## oxygen vacancy with incorporated nitrogen near the interface between amorphous Al2O3 and the amorphous InGaZnO4 beneath it, d_int = 1.5 Å (in a-InGaZnO4, from interface #1)
HISS results
remark: one site in one model; shallow levels aren't counted; the passivant doesn't stay bonded at the defect; the defect moves or rebonds away from this site; a nearby site is lower; a lower state of another sort isn't counted; includes a wider rearrangement of the stack; a more oxidized form may be more stable; its depth differs with its charge
stable charge with the Fermi level at the VBM of amorphous InGaZnO4: 5 e

## oxygen vacancy near the a-SiO2/a-InGaZnO4 interface, d_int = 5.6 Å (in a-SiO2, from interface #2)
r²SCAN results
remark: one site in one model; shallow levels aren't counted
stable charge with the Fermi level at the VBM of amorphous InGaZnO4: 2 e
stable charge with the Fermi level at the CBM of amorphous InGaZnO4: 0.00 e